First-principles data

diamond cubic Si (space group Fd-3m), interstitial O next to interstitial O, in its lowest form at each charge by r²SCAN → relaxation volume (charge 0) 19.8 Å³, slope of the formation energy with tensile biaxial strain in the (001) plane (charge 0) -152 meV/%, slope of the formation energy with tensile strain under uniaxial stress along [110] (charge 0, minimum over orientations) -150 meV/%, slope of the formation energy with tensile strain under uniaxial stress along [110] (charge 0, maximum over orientations) 9 meV/%
a-SiO₂ (4.1 F/nm²), N atom (bonded to H and 2 C; donating an H bond to F) of intact adsorbed imidazole, coverage 0.69 × 10¹⁴ cm⁻² by PBEsol ΔSCF on r2SCAN+rVV10 geometries (remark: not checked against measurements; one small patch, and a learned potential made the glass; the surface is metastable, as it has a lower form) → core-level N 1s binding-energy shift (relative to N bonded to H and 2 C in gaseous imidazole) 0.96 eV